Computed values

Task: estimate the PBEsol result for the band of the Si-O stretch of OH bonded to Si (mixed with the bend of OH bonded to Si; motion of the slab's own bonds; the lower in wavenumber of 2 such; one mode per cell) at the reacting site after the step O-H* + HfCp2Cl2 → O-Hf(C5H5)2Cl* + HCl on α-cristobalite SiO2(101) with 4.9 single silanols per nm² (1.6 nm² cell) (remark: the product may have lower forms).
Answer: mean bond distance of the stretching bonds 1.634 Å

Task: estimate the PBEsol on r²SCAN geometries result for molybdenum interstitial in amorphous Hf₂Si₂O₅N₂ (charge 0, mean over cells' lowest sites) (remark: not checked against measurements; a learned potential made the glass; this method may prefer other sites).
Answer: solution energy with respect to elemental bulk Mo 3.05 eV and solution energy relative to a free Mo atom -4.07 eV

Q: What does r²SCAN+rVV10 on rev-vdW-DF2 geometries give for an ordered monolayer of the amine C8H19N (R-NH2 → RNH2*, R = octyl) on (110) face of bare copper (4.46 molecules per nm², 2 per cell) (remark: this kind of calculation missed its lab check; such changes were mostly too negative; a thicker slab binds a little more weakly)?
A: The ΔWF upon coating is -2.61 eV.

Q: What does r²SCAN+rVV10 give for one NH3 molecule in GeS₂ glass (at one cell's bottleneck, centred 2.59 Å from the nearest atom of the undisturbed glass, closest contact H to S 2.41 Å, at the transition state) (remark: a learned potential made the glass; one of the path's saddles is unconfirmed, so the barrier may be too low; a lower path may be missing)?
A: The sum of the net Bader charges of the molecule's atoms is 0.05 e, the longest molecular bond length is 1.019 Å, the maximum atomic displacement of the glass is 0.76 Å and the strain energy E_strain of the host glass is 0.26 eV.

Q: What does PBEsol give for non-polar orthorhombic (Pbcn) HfO2 with La on 12.5% of the cation sites and compensating vacancies on 3.12% of the O sites, with the dopants filling adjacent cation planes in turn, normal to the polar phase's c axis (stress-free, Hf28La4O62 cell) (remark: not checked against measurements; the polar phase is strongly distorted)?
A: The energy relative to the polar orthorhombic Pca2_1 phase is 76.1 meV per formula unit.

Task: estimate the r²SCAN result for an In atom (bonded to 6 O; 2.34 Å from the defect) at an O vacancy (charge +2; the missing O was bonded to 4 In; nearest metals In at 2.3 Å, In at 2.7 Å, In at 2.7 Å, In at 2.8 Å and In at 3.4 Å) in amorphous In-Zn-O with In:Zn = 5:1 (remark: such values missed their lab check, which had only other elements; a learned potential made the glass).
Answer: ¹¹⁵In quadrupole coupling C_Q (eQV_zz/h) 163 MHz and quadrupolar asymmetry 0.84

Q: What does r²SCAN+rVV10 give for a bilayer of H-WSeTe (Se-W-Te from the bottom) in AbA CbC stacking (sites lettered from the bottom, anions in capitals)?
A: The distance from the top atomic plane of the lower layer to the bottom atomic plane of the upper layer is 3.539 Å, the rigid-layer shear mode frequency is 8.6 cm-1 and the ω_LBM (rigid layers) is 21.4 cm-1.

Q: What does r²SCAN+rVV10 give for the etch step (*Si)2SiBr2 + HCl(g) → (*Si)SiBr2Cl + *SiH (HCl breaking the Si-Si back bond; once the site has reacted with 1 Br2) on (100) silicon with a 2×1 dimer reconstruction and every dimer atom singly Br-terminated (1.18 nm² cell) (remark: includes the strain of a crowded layer; its k-points omit Γ, so the gap may be too wide; one ligand starts as a bridge to another atom)?
A: The highest occupied orbital energy of the initial slab on the absolute vacuum scale is -5.82 eV and the lowest unoccupied level of the slab relative to the vacuum level before reaction is -4.41 eV.

Task: estimate the optB88-vdW//rev-vdW-DF2 result for SiH4 adsorbed on Mo(321) precovered with 3.6 N(CH3)2 per nm² (1.11 nm² cell) (remark: the same calculation in rev-vdW-DF2 missed its lab check on clean surfaces; an adsorbed state may be short-lived; only a state on top of the layer, and a chemisorbed one may have been missed; it may split as it lands).
Answer: chemisorption or physisorption energy (negative if bound) -0.26 eV

Task: estimate the HSE06-D3(BJ)//r²SCAN+rVV10 result for the reaction N-H* + TiCp(NMe2)3 → N-Ti(C5H5)(NMe2)2* + HNMe2 (first ligand exchange) on NH₂/NH-terminated β-Si₃N₄(0001) (6.0 and 6.0 nm⁻², respectively) (1.50 nm² cell).
Answer: slab LUMO energy relative to vacuum after the reaction step (any gaseous product removed) -1.29 eV

Q: What does r²SCAN give for an O atom (bonded to 2 In and 1 Zn; 3.12 Å from the defect) at an O vacancy holding one H (charge +1; as H on metal; the missing O was bonded to 3 In and 1 Zn; nearest metals In at 2.2 Å, In at 2.3 Å, Zn at 2.5 Å, In at 2.6 Å and Ga at 3.3 Å) in amorphous mixed oxide of indium, gallium and zinc in the atomic proportions 4:1:1 (remark: not checked against measurements; a learned potential made the glass; without the cell's charged background, about 0.2 eV higher per unit of positive charge; with the core hole its sign may differ)?
A: The ΔE_B(O 1s, initial state) with respect to the pristine-film O average is -0.56 eV and the initial-state O 1s core-level shift (CLS) from the same atom's binding energy in the pristine structure is 0.21 eV.

Q: What does r²SCAN give for the (Zn_Sn + V_O) complex in rutile tin(IV) oxide (#136) (in its lowest form at each charge) (remark: not checked against measurements)?
A: The V_rel (q = +2, E_F = VBM) is 1.9 Å^3, the relaxation volume at charge +2, Fermi level at the bottom of the conduction band is 19.0 Å^3, the sensitivity of the defect formation energy to biaxial tensile strain in the (001) plane, charge state +2, electron chemical potential at the VBM is 50 meV/%, the dE_f/dε for uniaxial stress ∥ [100] (ε > 0 in tension, q = +2, E_F = E_VBM, min. over orientations) is -21 meV/% and the maximum strain derivative of the defect formation energy over orientations, uniaxial tension along [100], charge state +2, Fermi level at the VBM is 41 meV/%.

Task: estimate the r²SCAN result for an O atom (bonded to 1 In and 2 Ga; 3.68 Å from the defect) at interstitial H (charge -1; as H on metal; nearest metals Ga at 1.6 Å, Ga at 1.7 Å, Ga at 2.7 Å, Ga at 3.1 Å and Ga at 3.1 Å) in amorphous In-Ga-O with In:Ga = 1:5 (remark: not checked against measurements; a learned potential made the glass; usually not the lowest form at this charge; without the cell's charged background, about 0.2 eV higher per unit of positive charge; with the core hole its sign may differ).
Answer: ΔE_B(O 1s, initial state) with respect to the pristine-film O average -0.34 eV and initial-state O 1s core-level shift (CLS) from the same atom's binding energy in the pristine structure -0.34 eV

Task: estimate the r²SCAN ΔSCF on r²SCAN+rVV10 geometries result for a C atom (in C6H4N3; bonded to H and 2 C; one of 4 alike) of reacted benzotriazole (split into C6H4N3 (on Hf) and H (on O)) on pristine monoclinic HfO₂(1̄11) (coverage 0.76 per nm²) (remark: its lab check passed, but had no case like this; other products may be lower).
Answer: C 1s binding energy (referenced to the vacuum level of the adsorbate-free surface, calibrated to one measured line) 289.76 eV

Task: estimate the HSE06 result for the Fe_Si defect in zinc-blende carborundum (net spin 3 μB at charge +1 and 4 μB at charge 0) (remark: such energies were too low in their lab check).
Answer: vertical photoluminescence energy for electron capture at charge +1 1.37 eV, vertical defect-to-conduction-band transition energy, initial charge 0 1.94 eV, vertical transition energy for radiative hole capture, initial charge state 0 0.28 eV and vertical optical ionization energy, hole to the valence band, initial charge state +1 0.86 eV

Q: What does HSE06 on r²SCAN+rVV10 geometries give for vacancy-compensated Be-doped Pca2₁ Hf₀.₅Zr₀.₅O₂, Be on 3.12% of cation sites and vacancies on 1.56% of O sites (clamped to the polar phase's (111) plane at -2% biaxial strain, in its own lowest orientation, one quasi-random Zr16Hf15BeO63 cell) (remark: not checked against measurements)?
A: The energy relative to the polar orthorhombic Pca2_1 film is 0.0 meV per formula unit.

Q: What does harmonic transition-state theory on r²SCAN+rVV10//rev-vdW-DF2 give for the reaction Ir(EtCp)(cod)* → Ir(EtCp)* + cod* on Ir(111) precovered with 1.2 (EtCp) per nm² (1.61 nm² cell, cod: 1,5-cyclooctadiene) (remark: the same calculation in rev-vdW-DF2 missed its lab check on clean surfaces' barriers; a lower path, on which other bonds change too, may exist; DFT didn't follow the whole path; may be too fast, as any rise to the separated fragments isn't counted)?
A: The base-10 logarithm of the forward reaction rate constant in s⁻¹ at 200 °C is -8.8, the base-10 logarithm of the forward reaction rate constant in s⁻¹ at 300 °C is -4.9, the base-10 logarithm of the forward reaction rate constant in s⁻¹ at 400 °C is -2.3 and the log10 of the reactive sticking probability at 300 °C, assuming no blocking by the layer is -8.8.

Task: estimate the r²SCAN+rVV10 result for the reaction Ti(NMe2)3* → Ti(NMe2)2* + NMe2* (further dissociation; following Ti(NMe2)4 → Ti(NMe2)3* + NMe2*; the grafted Ti is bonded to three Ta of the surface) on bare Ta(110) (1.23 nm² cell) (remark: not checked against measurements; a structure isn't fully relaxed; the starting surface has a lower form).
Answer: E_rxn 0.61 eV

Task: estimate the HSE06 result for the Ptᵢ defect in Al₇BN₈ (#8) (an ordered alloy, with the pure elements as reservoirs) (remark: a lower state may be missing; a hybrid suits this metal reservoir poorly; not checked against measurements).
Answer: defect formation enthalpy with the Fermi energy at midgap 3.12 eV, equilibrium charge state for a mid-gap Fermi level 0.00 e, formation energy at the VBM for charge state +4 -0.01 eV, formation energy at the VBM for charge state +2 1.01 eV, formation energy at the VBM for charge state +1 1.78 eV and formation energy at the VBM for charge state 0 3.12 eV

Task: estimate the r²SCAN molecular dynamics result for one impact of a neutral 15 eV Ar atom on (110) face of tungsten, initially clean, with 14.2 O per nm² added (incident along the normal, aimed at a point 0.1 Å from the highest atom, which is O, on a line that passes 0.11 Å from O 1.2 Å above the top and 1.60 Å from W at the top, slab at 0 K) (remark: not checked against measurements; one trajectory, not a mean).
Answer: no. of slab bonds still broken at the end 0.00

Q: What does DD-PBE0 on HSE06 geometries give for N on O's site next to S on O's site in beta-Ga2O3 (C2/m) (charge 0, spin 1/2, on the O site with 3 Ga at a mean 1.91 Å and the O site with 3 Ga at a mean 1.87 Å, about C1 symmetry, nucleus: O with 3 Ga at 1.85 to 1.97 Å, 2.64 Å from the atom with the most spin) (remark: this charge is never the stable one)?
A: The ¹⁷O hyperfine coupling (A_xx + A_yy + A_zz)/3 is -22.4 MHz, the anisotropic ¹⁷O hyperfine coupling constant b (A∥ = a + 2b) is -10.2 MHz, the quadrupolar coupling constant χ of oxygen-17 is 5.50 MHz and the atomic spin population (Voronoi partitioning) is 0.057 electrons.

Q: What does LDA on r²SCAN+rVV10 geometries give for a tetragonal P4mm PbZr₀.₅Ti₀.₅O₃(001) ferroelectric capacitor with Al(001) electrodes under short-circuit boundary conditions (16 cation planes thick, ending in (Zr,Ti)O2 below and PbO above, ordered alloy, fcc Al strained to fit the film, abrupt single-domain model) (remark: not checked against measurements; an electrode reconstructed; carriers spilled into the film in r2SCAN+rVV10, so barriers and fields reflect a pinned band edge, not the interface; such voltages were far off in lab checks, mostly with the wrong sign)?
A: The built-in potential V_bi (n-type Schottky barrier at the top electrode minus that at the bottom, at D = 0) is 0.67 V.

Task: estimate the PBE0-D3(BJ) on r²SCAN+rVV10 geometries result for one triplet O2 molecule in Zr₂Al₂O₇ glass (at one cell's lowest site, centred 1.71 Å from the nearest atom of the undisturbed glass, closest contact O to O 2.21 Å) (remark: not checked against measurements; a learned potential made the glass; the search can miss sites where the gas takes an electron or reacts; the gas is partly an ion, which semilocal DFT favours; some of the gas's spin passes to the glass).
Answer: insertion energy (from the gas phase, negative when bound) 2.14 eV

Q: What does harmonic transition-state theory on rev-vdW-DF2 give for the reaction Rh(acac)(cod)* + O* → Rh(cyclo[CH2CH2CHCHCH2CHCHCH])(acac)* + OH* on Rh(111) precovered with 7.6 O per nm² (1.57 nm² cell, acac: acetylacetonate, cod: 1,5-cyclooctadiene) (remark: this method missed its lab check on clean surfaces' barriers; the layer rearranges into a higher form than its reference, and a lower one may exist; the layer has a lower arrangement that the search missed; the search may have missed a lower arrangement of the layer; may be too fast, as any rise to the separated fragments isn't counted)?
A: The log10 of the site-normalized forward rate constant in s⁻¹ at unit coverages, 200 °C is -5.7, the log10 of the site-normalized forward rate constant in s⁻¹ at unit coverages, 300 °C is -2.6 and the log10 of the site-normalized forward rate constant in s⁻¹ at unit coverages, 400 °C is -0.4.

Q: What does HSE06 give for Be on Ga's site next to a vacancy of Ga in wurtzite GaN (P63mc) (charge -1, spin 3/2, about C1 symmetry, nucleus: N with 1 Be at 1.76 Å and 2 Ga at 1.93 Å, with the most spin)?
A: The isotropic part of the nitrogen-14 hyperfine tensor is 10.3 MHz, the nitrogen-14 anisotropic hyperfine parameter (A∥ − a)/2 is 13.0 MHz, the C_Q(¹⁴N) is 4.46 MHz, the η_EFG is 0.29, the atomic spin population (Voronoi partitioning) is 0.866 electrons and the s contribution to the site's PAW-sphere spin magnetisation is 0.022 electrons.

Q: What does HSE06 ΔSCF give for an O atom (bonded to 1 Al at 1.81 Å, 1 Ga at 1.92 Å and 2 Zn at 1.96 to 2.26 Å; 2.8 Å from the defect's centre; 0.3 Å into the amorphous Al2O3 from the interface) at an O vacancy with added N (charge -1; 0.9 Å into the amorphous InGaZn4O7 from the interface) in a stack of a-Al₂O₃/a-InGaZn₄O₇ stack (remark: atoms' shifts narrowly missed their lab check; one small model of the interface)?
A: The core-level shift (CLS) of O 1s from its mean binding energy inside the pristine (defect-free) amorphous Al₂O₃ is -0.53 eV.

Task: estimate the r²SCAN ΔSCF result for the (Mg_Al + Y_Al) complex in α-aluminum(III) oxide (#167) (charge -1, atom: Y with 6 O at 2.04 to 2.31 Å, part of the defect) (remark: such values missed their lab check, which had only other elements).
Answer: Y 3d binding energy minus that of yttrium substituting for aluminum in charge state 0 -0.53 eV, initial-state contribution to the Y 3d core-level shift relative to substitutional Y on the Al site in charge state 0 -0.55 eV and final-state contribution to the Y 3d core-level shift relative to Y on the Al site in charge state 0 0.02 eV

Task: estimate the optB88-vdW//rev-vdW-DF2 result for atomic I on Si-terminated Mo₃Si(110) with 11.8 Si per nm² preadsorbed (1.35 nm² cell) (remark: the same calculation in rev-vdW-DF2 missed its lab check on clean surfaces; the surface itself rearranges).
Answer: chemisorption or physisorption energy (negative if bound) -2.45 eV and change in adsorption energy relative to the clean surface (positive = weaker binding) 0.10 eV

Q: What does harmonic transition-state theory on RPBE//rev-vdW-DF2 give for the reaction H₂* → 2 H* on I-precovered (6.0 nm⁻²), Al/Sc-terminated Al₃Sc(111) (1.16 nm² cell)?
A: The base-10 logarithm of the forward reaction rate constant in s⁻¹ at 200 °C is 2.9, the base-10 logarithm of the forward reaction rate constant in s⁻¹ at 300 °C is 4.1, the base-10 logarithm of the forward reaction rate constant in s⁻¹ at 400 °C is 4.8, the base-10 logarithm of the per-site reverse rate constant in s⁻¹ at 300 °C and unit coverages is 5.3 and the log10 of the reactive sticking probability at 300 °C, assuming no blocking by the layer is -8.0.

Q: What does rev-vdW-DF2 give for Al(CH₃CH(CH₂)CH₃)2Cp/RuAl(110) (Al/Ru termination) (remark: an adsorbate's ring lies on the surface, and has nearly left its metal)?
A: The longest C-C bond length in the adsorbate is 1.54 Å.

Task: estimate the optB88-vdW//rev-vdW-DF2 result for the reaction Ni(tmeda)Cl2* → Ni(CH3N(CH3)CH2CHN(CH3)CH3)Cl2* + H* on Al/Ni-terminated NiAl(110) precovered with 3.0 CH3CH(CH2)CH3 per nm² (1.64 nm² cell, tmeda: tetramethylethylenediamine) (remark: the same calculation in rev-vdW-DF2 missed its lab check on clean surfaces' barriers; the layer rearranges into a higher form than its reference, and a lower one may exist).
Answer: transition-state energy relative to the adsorbed reactant 2.60 eV, TS energy vs. gas-phase reactant 1.00 eV and ΔE_TS relative to the clean surface (gas-phase reference for both) 0.49 eV

Task: estimate the ωB97M-V/SMD//B3LYP-D4 result for the aqueous cleavage of the Ge-O bond of Ge(GeH3)3-OGeH3 (a cluster model of germanium's native oxide) by F⁻ (3 further explicit waters, etchant at 1 mol/L, associative path) (remark: this method missed its lab check; rough, as its top isn't a saddle).
Answer: gas-phase electronic energy component of the Gibbs free energy of activation at 25 °C -51.7 kJ/mol, continuum solvation term of the activation Gibbs energy ΔG‡ at 25 °C 65.6 kJ/mol, zero-point vibrational energy (ZPVE) contribution to the Gibbs energy of activation at 25 °C 7.8 kJ/mol, thermal enthalpy component of the free energy barrier at 25 °C -4.1 kJ/mol and entropy correction (-TΔS) to the Gibbs activation energy at 25 °C 66.6 kJ/mol